Calculated properties

Calculations on antiperovskite La3AlC with PET-MAD-S 1.6 (machine-learned potential) yield an E_form of -0.3 eV per atom.
With r2SCAN+D3(BJ), we obtain for face-centered cubic Ir (-0.8% biaxial strain in the (111) plane) a resistivity–mean free path product in the basal plane of 3.709 10⁻¹⁶ Ω m², a ρ0 × λ (∥ c) of 3.625 10⁻¹⁶ Ω m², a strain energy per atom of 4.895 meV per atom and a ⟨σ∥⟩ (tension positive) of -7.111 GPa.
Calculations on NiS2 in P-3m1 with LDA yield a N(E) within ~0.2 eV of EF of 0.435 states/eV per atom and a ⟨vF⟩ of 4.005 10⁵ m/s.
Calculations on Ca2NiN2 in I4/mmm with r2SCAN+rVV10 yield a calculated VBM–CBM gap of 0.9 eV.